DFT results

[HSE06 (partly with r2SCAN force constants) + T-matrix and Boltzmann transport] 4H-SiC (No. 186), Ti_{Si}, 4H polytype, quasi-cubic (k) Si site, neutral, 1e20 defects/cm³, averaged over directions (remark: the same calculation in r2SCAN missed its lab check; from a small supercell, whose images affect the defect strongly): decrease in the lattice contribution to the thermal conductivity at room temperature = 46 %, extra thermal resistivity at room temperature = 1.8 m K/kW
[r2SCAN on r2SCAN+rVV10 geometries] bare amorphous InGaZnO4, surface In atom (bonded to 3 O; 1.3 Å below the adsorbate-free surface's top heavy atom) beside reacted Si2H6 (split into H3OSi (with O from the slab, with no bond to the surface) and SiH3 (on O)), coverage 0.86 per nm² (remark: one small patch, and a learned potential made the glass; other products may be lower): In Bader charge (ground state) = 1.24 e, final-state partial charge on In from Bader analysis, including the charge of the core hole = 1.55 e